{"formula": "Ga5N3Se2S", "sg": "Pmm2", "xc": "r²SCAN", "alloy formation enthalpy from the Pmm2 parent compounds Ga5N3Se3 and Ga5N3S3 [meV/atom]": 15.10}
{"formula": "Ga5N3SeS2", "sg": "Pmm2", "xc": "HSE06", "remark": "doubtful: it includes the strain energy of another functional's geometry", "alloy formation enthalpy from the Pmm2 parent compounds Ga5N3Se3 and Ga5N3S3 [meV/atom]": -9.823}